We ran HSE06 on Pd2PtSn (space group P4/mmm) (-4.5% biaxial strain in the (001) plane) (remark: without LO-TO splitting) and found that its top zone-centre optical mode is 238 1/cm.
When Li<sub>3</sub>SbS<sub>4</sub> (space group P-43m, #215) ((001) biaxial strain, ε = +0.5%) is calculated with r²SCAN+SOC, the E<sub>strain</sub> is 0.136 meV atom⁻¹ and the mean in-plane normal stress in the tension-positive convention is 0.200 GPa.
We ran r²SCAN on Mn<sub>2</sub>B (space group I4/mcm, #140) ((100) in-plane biaxial strain of +2%, no out-of-plane cell relaxation) and found that its frequency of the lowest Γ-point optical mode (negative values denote imaginary frequencies) is 203.3 1/cm.
We ran TASK on NbTaMg<sub>4</sub>N<sub>6</sub> (space group C2, #5) and found that its harmonic mean of the directional hole effective masses is 0.562 m₀.
When GeSSe (space group I2<sub>1</sub>2<sub>1</sub>2<sub>1</sub>, #24) is calculated with rSCAN (remark: doubtful), the harmonic mean of the directional hole effective masses is 1.306 m₀.
We ran GGA-PBEsol on GaIn<sub>3</sub>P<sub>4</sub> (space group Amm2, #38) and found that its V/N is 24.0 Å3/atom.
When Sn<sub>2</sub>AgCuN<sub>2</sub>O<sub>2</sub> (space group Pm, #6) is calculated with MACE-MPA-0 (machine-learned potential), the V/N is 18.0 Å3/atom.
When TaNb<sub>2</sub>HfC<sub>4</sub> (space group Pmmm, #47) (lattice parameters set to TiNb<sub>2</sub>TaC<sub>4</sub> values) is calculated with GGA-PBEsol, the DOS within ~0.2 eV of E<sub>F</sub> is 0.336 states/eV per atom.
We ran PBEsol+DMFT on NiIr<sub>2</sub> (space group P-3m1, #164) (uniaxial strain ∥ [11-20]: -2%) and found that its largest long-lived d-shell local moment in the paramagnetic state is 0.149 μB, its highest instantaneous on-site magnetic moment of the d electrons is 1.042 μB and its m*/m<sub>band</sub> is 1.280.
We ran PET-OMat-S (machine-learned potential) on Ga<sub>2</sub>Co<sub>3</sub>Ge (space group Cmmm, #65) and found that its formation enthalpy is -0.20 eV per atom.
When Zr<sub>3</sub>S<sub>5</sub>Te (space group P3m1, #156) (under 3 GPa) is calculated with LDA, the DOS within ~0.2 eV of E<sub>F</sub> is 0.221 states/eV per atom.
We ran PET-OMAD-S (machine-learned potential) on Al<sub>4</sub>RhSrSi<sub>2</sub> (space group P4/mmm, #123) and found that its elastic stiffness constant C<sub>44</sub> is 60.64 GPa, its ν (Hill average) is 0.252, its polycrystalline longitudinal elastic wave velocity v<sub>l</sub> is 6.064 km s⁻¹, its aggregate shear-wave velocity V<sub>S</sub> is 3.492 km s⁻¹ and its Debye characteristic temperature from elastic data is 439.3 K.
We ran SCAN on Ca<sub>3</sub>Se<sub>2</sub>Te (space group P-3m1, #164) and found that its formation enthalpy is -2.13 eV per atom.
When Ca4SnP (space group P4/mmm) is calculated with GGA-PBEsol, the bulk modulus K is 39 GPa.
We ran GGA-PBEsol on RbZnInBr6 (space group P312) and found that its low-frequency dielectric constant is 8.0.
We ran SevenNet-l3i5 (machine-learned potential) on Ba<sub>4</sub>SeTe<sub>3</sub> (space group Pmmm, #47) ((001) biaxial strain, ε = -0.8%) and found that its V/N is 42.0 Å3/atom.
We ran LDA on In4NAs3 (space group P3m1) and found that its computed E<sub>gap</sub> is 0.00 eV.
When MgCdSe2 (space group Pmn21) is calculated with r²SCAN, the frequency of the lowest Γ-point optical mode (negative values denote imaginary frequencies) is 40.03 1/cm.
When RuNdSi<sub>3</sub> (space group I4mm, #107) is calculated with PBEsol+U (remark: doubtful: the cell isn't fully relaxed), the DOS within ~0.2 eV of E<sub>F</sub> is 0.366 states/eV per atom, the spin polarization near the Fermi level is -2.09 % and the largest atomic spin magnetic moment is 2.867 μB.
We ran r²SCAN on PdAuAg (space group I4mm) and found that its phonon-induced electrical resistivity parallel to the basal plane at room temperature is 2.356 μΩ-cm, its ρ<sub>c</sub> (phonon-limited, 300 K) is 2.751 μΩ-cm, its electron-phonon coupling strength λ is 0.124 and its mean free path l<sub>e</sub> of conduction electrons at room temperature is 43.17 nm.
We ran GGA-PBEsol on PdPt (space group I4<sub>1</sub>/amd, #141) and found that its formation enthalpy is -0.03 eV per atom.
We ran HSE06 on AuTlI<sub>2</sub> (space group C2/m, #12) (uniaxial strain ∥ [001]: -1%) and found that its computed E<sub>gap</sub> is 2.30 eV.
We ran LDA on AgHgPO4 (space group Pc) and found that its electron effective mass m* is 0.52 m₀.
We ran PBEsol+DMFT on MnAuS<sub>2</sub> (space group R-3m, #166) and found that its largest long-lived d-shell local moment in the paramagnetic state is 2.019 μB and its highest instantaneous on-site magnetic moment of the d electrons is 2.483 μB.